Y5CoAu4 (P4/mmm) was studied in r²SCAN, where its energy of formation equals -0.8 eV per atom.
Within GGA-PBEsol, Pd4Ag2ZnCd (P4/mmm) is found to have an energy of formation of -0.3 eV per atom.
Ti6MoWFe4 (I4/mmm) was studied in LDA (remark: doubtful: it includes the strain energy of another functional's geometry), where its energy of formation equals -0.3 eV per atom.
HfNbSnS6 (Cm) was studied in r²SCAN+D3(BJ), where its energy of formation equals -1.2 eV per atom.
PdAu6Ga (I4/mmm) was studied in PET-OMat-S (machine-learned potential), where its energy of formation equals -0.1 eV per atom.
Hf3TeS5 (P31m) was studied in r²SCAN (remark: doubtful: it includes the strain energy of another functional's geometry), where its energy of formation equals -1.7 eV per atom.
Within PET-OMAD-S (machine-learned potential), Ta7Au6 (R-3m) is found to have an energy of formation of 0.1 eV per atom.
Ca3Al3Sn2TaO14 (P321) was studied in GGA-PBEsol, where its energy of formation equals -2.7 eV per atom.
Within GGA-PBEsol, In3Al2P5 (R-3m) is found to have an energy of formation of -0.1 eV per atom.
LaY2Co4Ga2 (C2/m) was studied in WC (remark: doubtful: it includes the strain energy of another functional's geometry), where its energy of formation equals -0.3 eV per atom.
In7AsSb6 (I-4m2) was studied in r²SCAN+SOC (remark: doubtful: it includes the strain energy of another functional's geometry), where its energy of formation equals -0.3 eV per atom.
Within GGA-PBEsol, Cu2CdSnO4 (Imm2) (remark: not the ground state; doubtful) is found to have an energy of formation of -0.7 eV per atom.
VSn2S6 (R-3) was studied in PET-OMat-S (machine-learned potential) (remark: doubtful: it includes the strain energy of another functional's geometry), where its energy of formation equals -0.5 eV per atom.
Zr2NbRh2 (Immm) was studied in GGA-PBEsol, where its energy of formation equals -0.5 eV per atom.
Hf2Zr2S7Se (P3m1) was studied in LDA (remark: doubtful: it includes the strain energy of another functional's geometry), where its energy of formation equals -1.6 eV per atom.
Within GGA-PBEsol, Al2PbZrO6 (R3) is found to have an energy of formation of -2.7 eV per atom.
Within GGA-PBEsol, KSnP (P63mc) is found to have an energy of formation of -0.4 eV per atom.
Within HSE06, W3Mo3Ni2 (P4mm) is found to have an energy of formation of 0.3 eV per atom.
PdNi3Ge2 (P4mm) was studied in SCAN (remark: doubtful: it includes the strain energy of another functional's geometry), where its energy of formation equals -0.4 eV per atom.
Within rev-vdW-DF2, AlVSe4 (P2/m) is found to have an energy of formation of -0.6 eV per atom.
Within SevenNet-0 (machine-learned potential), Cu4ZrS4 (I-42m) is found to have an energy of formation of -0.6 eV per atom.
Zr2InN (R3m) was studied in SG4, where its energy of formation equals -1.2 eV per atom.
Within r²SCAN, Ca2MgHgAs4 (I-4m2) is found to have an energy of formation of -0.7 eV per atom.
PbZrF6 (Cmme) was studied in r²SCAN, where its energy of formation equals -3.6 eV per atom.